Simulation summary

r2SCAN ΔSCF on r2SCAN+rVV10 geometries gives a surface Si atom (bonded to 3 Si, and to Zn of the adsorbate; 0.2 Å below the adsorbate-free surface's top heavy atom) beside reacted ZnMe2 (split into CH3Zn (on Si) and CH3 (on Si)) on clean Si(100)-p(2×2) with buckled dimers (θ = 0.85 nm⁻²) (remark: its lab check passed, but had no case like this; other products may be lower) a core-level Si 2p3/2 binding energy (from the vacuum level of the adsorbate-free surface, calibrated to one measured line) of 103.90 eV, a core-level Si 2p3/2 binding-energy shift (relative to the substrate's own line) of -0.35 eV, an initial-state part of the Si 2p3/2 shift (relative to the substrate's own line) of -0.44 eV and a final-state (screening) part of the Si 2p3/2 shift (relative to the substrate's own line) of 0.09 eV.
PBEsol ΔSCF on r2SCAN+rVV10 geometries gives a surface Si atom (bonded to 4 O, and to O of the adsorbate; 3.2 Å below the adsorbate-free surface's top heavy atom) beside intact adsorbed AlMe2(OiPr) on amorphous SiO2 with 4.1 Si-CH3 groups/nm² (θ = 0.69 nm⁻²) (remark: its lab check passed, but had no case like this; one small patch, and a learned potential made the glass) a core-level Si 2p3/2 binding energy (from the vacuum level of the adsorbate-free surface, calibrated to one measured line) of 108.09 eV and a core-level Si 2p3/2 binding-energy shift (relative to the substrate's own line) of 0.26 eV.